Simulation summary

## NiPtZn6 (P4/mmm), 1 + 1 superlattice
PBEsol results
heat of formation: -0.28 eV atom⁻¹

## Hf4In (Immm)
BLYP results
density of states N(E) averaged over approximately EF ± 0.4 eV: 1.070 states/eV per atom

## Eu2Li2Te2HF (P21/m), SL with (m, n) = (2, 2)
r2SCAN results
incompressibility: 40 GPa

## VCrW6 (Pmmm), 1 + 1 superlattice
PBEsol+DMFT results
computed band gap: 0.00 eV

## D03-ordered triiron aluminide
PBEsol results
magnetization M: 1.44 μB per atom
observed: saturation moment per atom 1.3 μB

## Mg3ZnS2Te2 (Pmm2)
HSE06 results
volume per atom: 26.9 A^3/atom

## VGeO2 (R-3m)
r2SCAN results
computed band gap: 0.00 eV

## Rb2Pt3Se2S2 (Cmmm), SL with (m, n) = (2, 2)
PET-OMat-S (machine-learned potential) results
heat of formation: -0.69 eV atom⁻¹